First-principles data

rev-vdW-DF2 predicts that the reaction ScCp2Cl* → ScCp2* + Cl* on Al/Sc-terminated Al3Sc(111) precovered with 6.9 CH3 per nm² (2.03 nm² cell) has a Sc-Cl bond length in the transition state (breaking bond) of 3.78 Å, a magnitude of the TS imaginary frequency with the slab atoms held fixed of 81 cm^-1, a net Bader charge of the adsorbate at the transition state of -0.21 e and a ZPE correction to the forward barrier of -0.01 eV.